DFT results

When CoFe2Zr3O [Fd-3m] is calculated with DFT (r2SCAN), the magnetization M is 0.82 μB/atom. When Cu3SiO3 [P2221] is calculated with DFT (r2SCAN), the computed energy band gap is 0.00 eV. We ran hybrid DFT (HSE06) on BaGa12O19 [P63mc] and found that its computed energy band gap is 4.09 eV. When Fe5O8 [Pmna] is calculated with r2SCAN+U, the shear modulus is 56 GPa and the Young modulus is 150 GPa.